Simulation summary

Compound & Symmetry & Method & Result & measured \\
\hline
sodium cuprate(III) & P4/mmm, #123 & DFT-PBE & density 4.13 g/cm³; cohesive energy 3.46 eV/atom; states at Fermi level 0.86 per eV per atom & - \\
europium(II) sulfate & I4$_1$/a, #88 & DFT-r2SCAN & density 5.40 g/cm³; energy above competing phases 27 meV/atom; cohesive energy 5.08 eV/atom & EuSO4 (BaSO4 type, Pnma): density 5.38 g/cm³ (X-ray diffraction) \\
sodium nickelate & I$\bar{4}$2d, #122 & r²SCAN+U & density 3.72 g/cm³; energy above competing phases 169 meV/atom & NaNiO2 (monoclinic low-temperature form, C2/m): density 4.72 g/cm³ \\
Tl$_2$PbTe$_2$ & R$\bar{3}$m, #166 & rev-vdW-DF2 & density 8.07 g/cm³; states at Fermi level 0.01 per eV per atom & - \\
NaFe$_2$GeN & Cmcm, #63 & DFT-r2SCAN & density 5.30 g/cm³; energy above competing phases 112 meV/atom; cohesive energy 3.89 eV/atom; states at Fermi level 0.33 per eV per atom & - \\
LaAuGe & P63mc & DFT-PBE & density 9.38 g/cm³; cohesive energy 4.56 eV/atom; states at Fermi level 0.17 per eV per atom & - \\
Mn$_2$NH & P4/mmm, #123 & DFT-r2SCAN & density 6.00 g/cm³; energy above competing phases 20 meV/atom; cohesive energy 3.76 eV/atom; states at Fermi level 0.32 per eV per atom & - \\
LuOsGe & P$\bar{6}$2m, #189 & DFT-r2SCAN & density 13.55 g/cm³; energy above competing phases 200 meV/atom; cohesive energy 5.87 eV/atom; states at Fermi level 0.49 per eV per atom & - \\
magnesium cyanamide & P6$_3$/mmc, #194 & DFT-r2SCAN & density 2.46 g/cm³; energy above competing phases -316 meV/atom; cohesive energy 5.48 eV/atom & - \\
Cs2CaCrF6 & I4/mmm & r²SCAN+U & density 4.48 g/cm³; energy above competing phases 40 meV/atom & - \\
Rb$_2$GeBr$_6$ & Fm$\bar{3}$m, #225 & rev-vdW-DF2 & density 4.23 g/cm³; energy above competing phases -7 meV/atom & - \\
CsPt$_3$Tl & Cmcm, #63 & DFT-r2SCAN & density 10.70 g/cm³; cohesive energy 4.08 eV/atom; states at Fermi level 0.55 per eV per atom & - \\
Fe$_2$SbTe$_3$ & Pm, #6 & DFT-r2SCAN & density 7.99 g/cm³; energy above competing phases 96 meV/atom; cohesive energy 3.14 eV/atom; states at Fermi level 0.10 per eV per atom & - \\
CrMnPdPt & P4mm & DFT-r2SCAN & density 11.66 g/cm³; energy above competing phases 29 meV/atom; cohesive energy 4.61 eV/atom; states at Fermi level 0.66 per eV per atom & - \\
Sr$_2$NiSbO$_6$ & I4/m, #87 & r²SCAN+U & density 6.17 g/cm³ & - \\
TbCoBeSi & Cmcm & DFT-PBE & density 6.85 g/cm³; energy above competing phases 77 meV/atom; states at Fermi level 0.62 per eV per atom & - \\
Mg(OH)2·H2O & C2 & r²SCAN+D3 & density 2.11 g/cm³ & - \\
K3FeTe2O9 & R-3m & DFT-r2SCAN & density 4.75 g/cm³; energy above competing phases 53 meV/atom; cohesive energy 3.95 eV/atom & - \\
tetragonal strontium molybdate & - & r²SCAN+U & density 4.69 g/cm³; energy above competing phases -251 meV/atom & density 4.701 g/cm³ (tetragonal, 298 K) \\
NiP2 & P21/c & DFT-PBE & density 4.87 g/cm³; energy above competing phases 2 meV/atom; cohesive energy 4.31 eV/atom; states at Fermi level 0.10 per eV per atom & NiP2 (C2/c): density 4.62 g/cm³ \\
Fe$_3$GaO$_6$ & Pc, #7 & DFT-r2SCAN & density 5.58 g/cm³; energy above competing phases 25 meV/atom; cohesive energy 5.15 eV/atom & - \\
Mn$_3$TaO$_6$ & P1, #1 & r²SCAN+U & density 6.42 g/cm³ & - \\
NaVW$_2$O$_8$ & P1, #1 & r²SCAN+U & density 6.83 g/cm³ & - \\
Y$_2$Pd$_3$Si$_2$ & Pbam, #55 & DFT-r2SCAN & density 7.32 g/cm³; energy above competing phases 16 meV/atom; cohesive energy 5.28 eV/atom; states at Fermi level 0.29 per eV per atom & - \\